r2SCAN meta-GGA run on Ta4N5 (I4/m, tetragonal), fluorine interstitial (F_i), most stable position, F coordination: 6 N + 3 Ta finished: lowest of the three local vibrational mode energies of F (host atoms fixed) = 35 meV, F LVM energy (middle of 3 modes, fixed host) = 51 meV, ħω_max of the three F modes (fixed host) = 61 meV
r2SCAN meta-GGA run on Mo2C (Pbcn), F migration by the interstitial mechanism, at the highest saddle for diffusion in three dimensions, F next to 4 Mo and 3 C finished: lower local-mode energy ħω_⊥ of fluorine transverse to the path (frozen host) = 66 meV, upper local-mode energy ħω_⊥ of fluorine transverse to the path (frozen host) = 75 meV
r2SCAN meta-GGA run on NiSi2 (Fm-3m, cubic), bound F–vacancy pair, with the vacancy on the Si site,, F adjacent to 1 Si and 1 Ni finished: lowest of the three local vibrational mode energies of F (host atoms fixed) = 21 meV, F LVM energy (middle of 3 modes, fixed host) = 41 meV, ħω_max of the three F modes (fixed host) = 63 meV
r2SCAN meta-GGA run on Ti2CN (I41/amd, tetragonal), migration of the fluorine interstitial, kick-out geometry at rest (F replaces N, which is ejected), at the highest saddle point of 3D diffusion, nearest neighbours 3 Ti + 2 N + 2 C, N host atoms relaxed off their sites finished: lower local-mode energy ħω_⊥ of fluorine transverse to the path (frozen host) = 58 meV, upper local-mode energy ħω_⊥ of fluorine transverse to the path (frozen host) = 62 meV